First-principles data

crystal, case, functional, remark, ¹¹⁵In quadrupolar coupling constant C_Q [MHz], ηQ
amorphous InZnO_x (In/Zn = 2/1), "In atom (neighbours O at 2.10, 2.13, 2.16, 2.16, 2.22 and 2.54 Å; nearest metal In at 3.13 Å; 2.95 Å from the defect) at interstitial H (charge +1; as a hydroxyl; nearest metals In at 2.6 Å, Zn at 2.6 Å, In at 2.7 Å, In at 2.7 Å and In at 3.0 Å)", DFT-r2SCAN, "such values missed their lab check, which had only other elements; a learned potential made the glass; includes a lasting rearrangement of the glass", 252, 0.08